Crystal, System, Functional, Remark, Log10 of the uptake rate on Mo(110) over that on Si3N4 (150 °C)
pristine Mo(110) compared with an amorphous Si3N4 surface carrying 4.3 NH2 and 4.3 NH groups per nm², "initial uptake of tetrakis(dimethylamido)molybdenum after the inhibitor bis(dimethylamino)dimethylsilane (100 Pa; a layer with a one-molecule gap in each cell wherever it stays), precursor supplied at 10 Pa", transition-state theory on optB88-vdW//r2SCAN+rVV10 (no better than guessing on published processes), "r2SCAN+rVV10 missed its lab check on sticking probabilities; first steps on ideal surfaces, not a film's selectivity; one patch of a glass that a learned potential made; the reference surface relaxed to a lower form; the slab has a lower form; this approach missed its lab check on selectivity; uptake on Mo(110) is rough", 3.6